DFT results

Task: estimate the PBEsol result for ScCdIn2 in P4/mmm.
Answer: density of states within about 0.2 eV of the Fermi level 0.354 states/eV per atom and mean Fermi velocity 7.476 10⁵ m/s

Q: What does r2SCAN+rVV10 give for Mg3La2O6 in R3m?
A: The volume is 15.2 Å³ per atom.